Calculated properties

revPBE gives a Sb_S center in chalcopyrite LiInS2 (x_Sb = 25%) a net spin magnetization integrated over the cell of 1 μB and a largest local magnetic moment (spin contribution) of 0.392 μB.
DFT-PBEsol gives TaVC2 (space group P4/mmm, no. 123) an electronic density of states near the Fermi level (within about 0.2 eV) of 0.496 states/eV per atom and a ⟨v_F⟩ of 5.258 10⁵ m/s.
DFT-PBEsol gives TlGaPAs(11-20) surface (space group P3m1, no. 156) (slab thickness = 4.1 Å) a theoretical E_g^dir of 1.673 eV.
DFT-PBEsol gives CdZn4Te5(1 0 0) surface (space group I-4m2, no. 119) (slab thickness = 4.4 Å) a theoretical band gap of 2.07 eV.
PBE+D4 predicts that a Te_Se center (site 4 of 4) in In3GaSe4 (space group P3m1, no. 156) (substitution level 1/16) has a substitutional energy of 0.56 eV.
vdW-DF-cx predicts that TiGeO4(0 1 0) surface (space group Cmmm, no. 65) (slab thickness = 16.1 Å) has an EA of 6.67 eV.
DFT-r2SCAN predicts that Li4PH(0 0 1) surface (space group I4_1/a, no. 88) (slab thickness = 6.0 Å) has a surface energy per unit area of 0.73 J/m².
MACE-MPA-0 (machine-learned potential) gives LuAlGa2O6 (space group Cm, no. 8) (remark: doubtful) a volume of 11.7 Å^3/atom.
DFT-PBEsol predicts that CuAu-I-type Ga2SbAs has a volume of 25.6 Å^3/atom.
Experimentally, HfSi (Pnma) has a formation enthalpy of -142.26 kJ/mol. DFT (LDA) predicts that FeB-type HfSi (remark: doubtful: it includes the strain energy of another functional's geometry) has a ΔE_f of -0.88 eV atom⁻¹.
DFT-PBEsol gives a V_Ga^0 center (site 2 of 2) in Ga2AlInO6 (space group R3, no. 146) (cell size N_atoms = 40) an average outward movement of the atoms coordinating the defect site of 0.175 Å and a maximum host-atom displacement of 0.249 Å.
DFT-PBE gives a (11-20) film of CdHgTe2 (about 7 Å thick ({110} on the underlying cubic axes), with Se for the outermost Te) an EA of 4.69 eV.
PBE+rVV10L predicts that a Ru_Os center in Os (space group P6_3/mmc, no. 194) (substitution level 1/36) has an electronic density of states near the Fermi level (within about 0.4 eV) of 0.613 states/eV per atom.
PET-MAD-S 1.6 (machine-learned potential) predicts that InGaAlP3 (space group Cm, no. 8) (remark: without LO-TO splitting) has a top zone-centre optical mode of 420 cm^-1.
DFT-PBE predicts that Fe3Co2Pt (space group P2/m, no. 10) has a volume of 12.5 Å^3/atom.
DFT-r2SCAN predicts that a neutral Y vacancy in tetragonal YC2 (space group I4/mmm) (24-atom cell) has an electronic density of states near the Fermi level (within about 0.4 eV) of 0.207 states/eV per atom.